crystal & symmetry & functional & result \\
\hline
trigonal Na3H2F & #164 & r2SCAN + SOC & spin splitting of the valence band 0.00 meV; VB spin-splitting coefficient α 0.00 eV Å; conduction-band spin splitting 0.00 meV; conduction-band spin-splitting constant α 0.00 eV Å \\
monoclinic MgSb2S4 & #12 & r2SCAN + SOC & spin splitting of the valence band 0.00 meV; VB spin-splitting coefficient α 0.00 eV Å; conduction-band spin splitting 0.00 meV; conduction-band spin-splitting constant α 0.00 eV Å \\
omeiite (OsAs2) & #58 & r2SCAN + SOC & spin splitting of the valence band 0.00 meV; VB spin-splitting coefficient α 0.00 eV Å; conduction-band spin splitting 0.00 meV; conduction-band spin-splitting constant α 0.00 eV Å \\
Al2Te4O11 & P21/c & r2SCAN + SOC & spin splitting of the valence band 0.00 meV; VB spin-splitting coefficient α 0.00 eV Å; conduction-band spin splitting 0.00 meV; conduction-band spin-splitting constant α 0.00 eV Å \\
orthorhombic InCl & #63 & r2SCAN + SOC & spin splitting of the valence band 0.00 meV; VB spin-splitting coefficient α 0.00 eV Å; conduction-band spin splitting 0.00 meV; conduction-band spin-splitting constant α 0.00 eV Å \\
orthorhombic SrGa2S4 & #70 & r2SCAN + SOC & spin splitting of the valence band 0.00 meV; VB spin-splitting coefficient α 0.00 eV Å; conduction-band spin splitting 0.00 meV; conduction-band spin-splitting constant α 0.00 eV Å \\
monoclinic YInS3 & #11 & r2SCAN + SOC & spin splitting of the valence band 0.00 meV; VB spin-splitting coefficient α 0.00 eV Å; conduction-band spin splitting 0.00 meV; conduction-band spin-splitting constant α 0.00 eV Å \\
monoclinic SrSn5Se6 & #12 & r2SCAN + SOC & spin splitting of the valence band 0.00 meV; VB spin-splitting coefficient α 0.00 eV Å; conduction-band spin splitting 0.00 meV; conduction-band spin-splitting constant α 0.00 eV Å \\
triclinic C18H8B2N4S4 & #2 & r2SCAN + SOC & spin splitting of the valence band 0.00 meV; VB spin-splitting coefficient α 0.00 eV Å; conduction-band spin splitting 0.00 meV; conduction-band spin-splitting constant α 0.00 eV Å \\
rhombohedral Co2O3 & #148 & r2SCAN + SOC & spin splitting of the valence band 0.00 meV; VB spin-splitting coefficient α 0.00 eV Å; conduction-band spin splitting 0.00 meV; conduction-band spin-splitting constant α 0.00 eV Å \\
triclinic C15H13ClN2O3 & #2 & r2SCAN + SOC & spin splitting of the valence band 0.00 meV; VB spin-splitting coefficient α 0.00 eV Å; conduction-band spin splitting 0.00 meV; conduction-band spin-splitting constant α 0.00 eV Å \\
cubic Cs2NaAsBr6 & #225 & r2SCAN + SOC & spin splitting of the valence band 0.00 meV; VB spin-splitting coefficient α 0.00 eV Å; conduction-band spin splitting 0.00 meV; conduction-band spin-splitting constant α 0.00 eV Å \\
monoclinic Rb2Cu2PdBr6 & #12 & r2SCAN + SOC & spin splitting of the valence band 0.00 meV; VB spin-splitting coefficient α 0.00 eV Å; conduction-band spin splitting 0.00 meV; conduction-band spin-splitting constant α 0.00 eV Å \\
trigonal Al2Se3 & #156 & r2SCAN + SOC & spin splitting of the valence band 0.00 meV; conduction-band spin splitting 0.00 meV \\
monoclinic CaTi2O5 & #5 & r2SCAN + SOC & spin splitting of the valence band 0.00 meV; conduction-band spin splitting 0.00 meV \\
Ti2Ni2AlSb & I-42d & r2SCAN + SOC & spin splitting of the valence band 5 meV; conduction-band spin splitting 0.00 meV; conduction-band spin-splitting constant α 0.10 eV Å \\
trigonal TlAsTeO6 & #149 & r2SCAN + SOC & spin splitting of the valence band 0.00 meV; conduction-band spin splitting 0.00 meV \\
monoclinic NaHSeO4 & #14 & r2SCAN + SOC & spin splitting of the valence band 0.00 meV; VB spin-splitting coefficient α 0.00 eV Å; conduction-band spin splitting 0.00 meV; conduction-band spin-splitting constant α 0.00 eV Å \\
monoclinic K2MoO3S & #12 & r2SCAN + SOC & spin splitting of the valence band 0.00 meV; VB spin-splitting coefficient α 0.00 eV Å; conduction-band spin splitting 0.00 meV; conduction-band spin-splitting constant α 0.00 eV Å \\
monoclinic ScSe2 & #12 & r2SCAN + SOC & spin splitting of the valence band 0.00 meV; VB spin-splitting coefficient α 0.00 eV Å; conduction-band spin splitting 0.00 meV; conduction-band spin-splitting constant α 0.00 eV Å \\
triclinic C10H12CdN10O12 & #2 & r2SCAN + SOC & spin splitting of the valence band 0.00 meV; VB spin-splitting coefficient α 0.00 eV Å; conduction-band spin splitting 0.00 meV; conduction-band spin-splitting constant α 0.00 eV Å \\
RbBe2AlF8 & R-3m & r2SCAN + SOC & spin splitting of the valence band 0.00 meV; VB spin-splitting coefficient α 0.00 eV Å; conduction-band spin splitting 0.00 meV; conduction-band spin-splitting constant α 0.00 eV Å \\
monoclinic HfSnS3 & #11 & r2SCAN + SOC & spin splitting of the valence band 0.00 meV; VB spin-splitting coefficient α 0.00 eV Å; conduction-band spin splitting 0.00 meV; conduction-band spin-splitting constant α 0.00 eV Å \\
monoclinic GaAlSe3 & #9 & r2SCAN + SOC & spin splitting of the valence band 9 meV; VB spin-splitting coefficient α 0.21 eV Å; conduction-band spin splitting 4 meV \\
hexagonal alpha-Al2S3 & - & r2SCAN + SOC & spin splitting of the valence band 0.00 meV; conduction-band spin splitting 0.00 meV \\
tetragonal RuAl3 & #136 & r2SCAN + SOC & spin splitting of the valence band 0.00 meV; VB spin-splitting coefficient α 0.00 eV Å; conduction-band spin splitting 0.00 meV; conduction-band spin-splitting constant α 0.00 eV Å \\
orthorhombic Cs3IO5 & #63 & r2SCAN + SOC & spin splitting of the valence band 0.00 meV; VB spin-splitting coefficient α 0.00 eV Å; conduction-band spin splitting 0.00 meV; conduction-band spin-splitting constant α 0.00 eV Å \\
monoclinic Ga2Te2Se & #9 & r2SCAN + SOC & spin splitting of the valence band 17 meV; VB spin-splitting coefficient α 0.54 eV Å; conduction-band spin splitting 12 meV; conduction-band spin-splitting constant α 0.69 eV Å \\
Rb3Ge2Br7 & P21/c & r2SCAN + SOC & spin splitting of the valence band 0.00 meV; VB spin-splitting coefficient α 0.00 eV Å; conduction-band spin splitting 0.00 meV; conduction-band spin-splitting constant α 0.00 eV Å \\
YbP2N4 & Cc & r2SCAN + SOC & spin splitting of the valence band 3 meV; conduction-band spin splitting 11 meV \\
NaSbBr4 & C2/c & r2SCAN + SOC & spin splitting of the valence band 0.00 meV; VB spin-splitting coefficient α 0.00 eV Å; conduction-band spin splitting 0.00 meV; conduction-band spin-splitting constant α 0.00 eV Å \\
trigonal K3Tl(SeO3)2 & #147 & r2SCAN + SOC & spin splitting of the valence band 0.00 meV; VB spin-splitting coefficient α 0.00 eV Å; conduction-band spin splitting 0.00 meV; conduction-band spin-splitting constant α 0.00 eV Å \\